First-principles data

Within r²SCAN, GaN (P63mc) at a doping level of 2.7×10²¹ cm⁻³ (6.25% substitution of Ga by Ti) (periodic charge-neutral dopants, lattice of the undoped crystal from r2SCAN, site point group m, no spin-orbit coupling) (remark: the same calculation in HSE06 missed its lab check; another form is close in energy, and other methods may prefer it; dopant states pin the Fermi level, so the carrier count is an estimate) is found to have a theoretical change in E$_{g}$ with doping (host-like valence edge to host-like conduction edge) of 0.198 eV. Within GGA-PBEsol, polar orthorhombic (Pca21) HfO2 with Si on 3.12% of the cation sites and Ce on 3.12% of the cation sites (stress-free, one quasi-random Hf30SiCeO64 cell, single domain, axis 1 the long one and 3 along the polarization as counted from fluorite) (remark: not checked against measurements) is found to have an effective piezoelectric coefficient d33,f of a clamped film along c of -3.93 pm/V. A pair made of a substitutional scandium impurity at the hafnium site and a substitutional fluorine impurity at the oxygen site in ordered Hf$_{0.5}$Zr$_{0.5}$O$_{2}$ (Pc) (polar orthorhombic phase, Hf and Zr in alternate (001) planes, charge +1, spin 1/2, on the O site with 2 Hf and 1 Zr at a mean 2.11 Å, about C1 symmetry, nucleus: O with 2 Zr at 2.16 to 2.27 Å and 1 Sc at 2.25 Å, with the most spin) was studied in r2SCAN on HSE06 geometries (remark: a lower, rearranged state exists; in a test radical the isotropic part was over 25% off the all-electron value), where its isotropic hyperfine interaction with the oxygen-17 nucleus equals -86.3 MHz and its anisotropic ¹⁷O hyperfine coupling constant b (A∥ = a + 2b) equals -108 MHz. An O atom (bonded to 3 In and 1 Ga; 3.81 Å from the defect) at an O vacancy (charge 0; the missing O was bonded to 3 Ga; nearest metals Ga at 1.5 Å, Ga at 1.5 Å, Ga at 2.4 Å, Ga at 3.0 Å and Ga at 3.0 Å) in amorphous In-Ga-O with In:Ga = 1:2 was studied in HSE06 on r2SCAN geometries (remark: such values missed their lab check; a learned potential made the glass; the sign means little, as η is near 1), where its NQCC C_Q for ¹⁷O equals -1.93 MHz. Within HSE06-D3(BJ)//r2SCAN+rVV10, the reaction O-Si(SiCl3)Cl2* + H2O → O-Si(SiCl3)Cl(OH)* + HCl (co-reactant's ligand exchange; following O-H* + Si2Cl6 → O-Si(SiCl3)Cl2* + HCl; the grafted Si is bonded to one O and two OH of the surface; SiCl3 = trichlorosilyl) on hydroxylated α-Al2O3(0001), with 15.3 bridging OH per nm² (1.37 nm² cell) is found to have a theoretical initial band gap E$_{g}$ of the thin slab with its surface states of 5.51 eV, a vacuum-aligned highest occupied eigenvalue of the initial slab of -7.52 eV, a vacuum-aligned lowest empty level of the slab before the surface reaction of -2.01 eV, a theoretical electronic gap of the thin slab model with its surface states following the reaction and release of any volatile product of 5.43 eV, a position of the slab's highest filled level on the vacuum scale following the reaction and release of any volatile product of -7.08 eV and a position of the reacted slab's lowest empty electronic state relative to E$_{vac}$ after release of any product gas of -1.65 eV. A pair made of a substitutional oxygen impurity at the arsenic site and a substitutional boron impurity at the gallium site in ZB gallium arsenide (charge -1, Cs symmetry, atom: the defect's B, with 1 O and 2 As as neighbours) was studied in r²SCAN, where its largest eigenvalue of the on-site force-constant matrix (all other atoms held fixed) equals 44.7 eV/Å², its self-force constant along the middle principal axis with the rest of the lattice frozen equals 11.1 eV/Å² and its lowest eigenvalue of the single-atom Hessian (all other atoms frozen) equals 5.71 eV/Å². Within r2SCAN with semicore states, the 84 O atoms in amorphous Ga-Zn-O with Ga:Zn = 1:2 (sample 3, generated by quenching, no defect introduced) (remark: such values missed their lab check; a learned potential made the glass) is found to have a mean absolute C_Q(¹⁷O) (all sites) of 3.68 MHz, an average magnitude of C_Q(¹⁷O) for the 37 O atoms bonded to 3 metals of 4.87 MHz and an average magnitude of C_Q(¹⁷O) for the 47 O atoms bonded to 4 metals of 2.74 MHz. MoBr$_{4}$ adspecies on the Si termination of Mo$_{5}$Si$_{3}$(110) was studied in optB88-vdW//rev-vdW-DF2 (remark: the same calculation in rev-vdW-DF2 missed its lab check; some starts fell apart, so it may be short-lived), where its adsorption energy ΔE$_{ads}$ (exothermic negative) equals -3.13 eV and its formation energy (reference species: Mo(s), HBr(g), H$_{2}$(g)) equals -4.29 eV.